First-principles data

Compound; Space group; Case; Functional; Remark; Result; expt.
TaNbS5; Pmm2; -; DFT-PBEsol; -; "calculated density 3.847 g/cc; mean nearest-neighbour (NN) spacing 2.254 Å; lattice constant a 4.566 Å; cell parameter along the b axis 14.53 Å; lattice constant c 5.650 Å; average distance from the S site to its first coordination shell 2.476 Å"; -
Ca2BiTaO6; P4/mmm; -; DFT-PBEsol; -; average volume per atom 14.9 A^3/atom; -
Cd5S4Se; I-4m2; -; optB86b-vdW+U; -; calculated direct band gap 0.871 eV; -
Mn3Fe3Sn2; P-6m2; -; PET-OMat-S (machine-learned potential); -; "Hill shear modulus 56.42 GPa; E_VRH 126.5 GPa; elastic tensor component C11 133.4 GPa; elastic tensor component C12 34.83 GPa; elastic tensor component C13 -0.18 GPa; elastic tensor component C33 164.7 GPa"; -
NaMnH3; Pm-3m; +1.5% biaxial strain in the (111) plane; DFT-PBE; not the ground state; magnetization M 0.00 μ_B/atom; -
GdNiBi; F-43m; -; MACE-MPA-0 (machine-learned potential); -; average volume per atom 23.3 A^3/atom; -
WTiO4; Pmmm; +1.5% biaxial strain in the (100) plane; vdW-DF2; -; average volume per atom 11.8 A^3/atom; -
BaSn2Bi2; P-3m1; -; DFT (LDA); without LO-TO splitting; ω_max(Γ) 101 cm^-1; -
FeCoPd2; Fm-3m; on the lattice of FeCoNi2; DFT-PBEsol; -; "N(E) within ~0.2 eV of EF 1.432 states/eV per atom; mean Fermi velocity ⟨vF⟩ 2.581 10⁵ m/s; spin polarization near the Fermi level -52.28 %; maximum atom-resolved spin moment 2.680 μ_B"; -
Sc2GaAl; Cmmm; +2.4% biaxial strain in the (100) plane, other dimensions held; optB86b-vdW; -; "N(E) within ~0.2 eV of EF 0.675 states/eV per atom; mean Fermi velocity ⟨vF⟩ 3.087 10⁵ m/s"; -
HfSn2SiO8; Pmmm; -; DFT-PBEsol; -; average volume per atom 11.3 A^3/atom; -
Ta4C5; I4/m; +2% biaxial strain in the (001) plane; DFT-PBE; -; "N(E) within ~0.2 eV of EF 0.354 states/eV per atom; total energy per atom referenced to zero strain 13.79 meV/atom; mean biaxial stress (tension positive) 8.140 GPa"; -
rhombohedral BaTiO3; -; +2% uniaxial strain along [0001]; DFT-PBE; doubtful; ne − no -0.158; unstrained BaTiO3 (P4mm): size of the birefringence = 0.064 (single crystal, at 600 nm)
In2Ga2SSe3; P3m1; -; PBE+D3(BJ); -; enthalpy of formation -0.53 eV atom⁻¹; -
ScAg2Cd; Fm-3m; -; DFT-PBEsol; without LO-TO splitting; ω_max(Γ) 205 cm^-1; -
BaSr2Ge3O9; P4/mmm; -; MACE-MPA-0 (machine-learned potential); -; average volume per atom 11.8 A^3/atom; -
Ti2V2Si3Ge; Pmmm; -; DFT (r2SCAN); -; "lattice constant a 3.459 Å; cell parameter along the b axis 4.325 Å; lattice constant c 7.477 Å; calculated density 5.263 g/cc; mean nearest-neighbour (NN) spacing 2.537 Å"; -
W2MoO9; Cmmm; +1.6% biaxial strain in the (001) plane, other dimensions held; DFT-PBEsol; -; "mean nearest-neighbour (NN) spacing 1.913 Å; shortest bond length from Mo to its first coordination sphere 1.901 Å; d_max from Mo to its first coordination shell 1.922 Å"; -
ZrSi3CGe3; Pmm2; -; DFT (LDA); -; N(E) within ~0.2 eV of EF 0.173 states/eV per atom; -
GeSiO4; P-6m2; -; DFT (r2SCAN); -; conduction-band effective mass 0.54 mₑ; -
Li2ZnOSe; P4/mmm; +1.2% uniaxial strain along [100]; PBE0; -; calculated direct band gap 2.077 eV; -
TaMoSe4; -; isolated sheet; DFT (r2SCAN); -; work function Φ 5.61 eV; -
Sn2GeSi; Pm; -3% uniaxial strain along [001]; DFT-PBEsol; -; calculated electronic band gap 0.00 eV; -
wurtzite ZnS; P63mc; -; Stillinger-Weber (force field); -; lowest optical-branch frequency at the BZ center (negative for an imaginary mode) 84.95 cm^-1; -
Ga2SeS; P63mc; -; LAK; -; calculated direct band gap 2.027 eV; -
GaAlPAs; R3m; -; MACE-MPA-0 (machine-learned potential); -; enthalpy of formation -0.46 eV atom⁻¹; -
Ca2TiSnO6; P4/mmm; -; DFT-PBEsol; -; average volume per atom 12.2 A^3/atom; -
hexagonal La2O3; P-3m1; -; revPBE; -; static k value 34.9; static permittivity = 30 (approximate value)
Ga4Sb3Bi; P-43m; +0.8% biaxial strain in the (001) plane; DFT (LDA); -; N(E) within ~0.2 eV of EF 0.026 states/eV per atom; -
In2PSb; P-4m2; -; DFT-PBE; -; "lattice constant a 4.445 Å; lattice constant c 6.319 Å; calculated density 5.086 g/cc; mean nearest-neighbour (NN) spacing 2.684 Å"; -
CuGa2Al3O8; Cm; -; PBE+U; -; calculated direct band gap 0.573 eV; -
SnSi6C7; I-4m2; -1% biaxial strain in the (001) plane; DFT-PBE; -; average volume per atom 11.1 A^3/atom; -